derived from HSE06, and from the study of self-trapping (r2SCAN+rVV10, with the carrier's self-interaction removed) gives CsVO3 in Pbcm a calculated band gap minus the self-trapped hole level depth of 3.22 eV.
derived from HSE06, and from the study of self-trapping (r2SCAN+rVV10, with the carrier's self-interaction removed) gives Mg7Zn8AlOF31 in No. 35 a calculated band gap minus the self-trapped hole level depth of 1.56 eV.